| formula | symmetry | case | functional | remark | result |
|---|---|---|---|---|---|
| Ta3CSe3 | - | neutral carbon vacancy (VC) in a sheet, periodic cell with 28 atoms | BEEF-vdW | - | calculated gap between filled and empty levels 0.000 eV |
| MgZnSn | #36 | indium-for-zinc substitution (InZn), 1 of 8 replaced | DFT-PBEsol | doubtful: it relaxed to a cell whose proportions differ from the given one's by over 8% | density of states within about 0.4 eV of the Fermi level 0.302 states/eV per atom |
| Y3Cu4Zn2 | C2/m | (110) surface, 11.6 Å film | BEEF-vdW | - | density of states within about 0.2 eV of the Fermi level 0.778 states/eV per atom |
| CuRhSnSe4 | #74 | titanium-for-rhodium substitution (TiRh), 1 of 4 replaced | DFT-r2SCAN | doubtful: the moment doesn't fit the electron count, so bands are partly filled on this k-mesh | net spin moment of the cell 0.888 μB; largest spin moment on one atom 0.682 μB |